At the HSE06 level, VFeF6 (space group R-3) (-1% biaxial strain in the (0001) plane) (remark: doubtful) shows a calculated energy gap of 2.50 eV.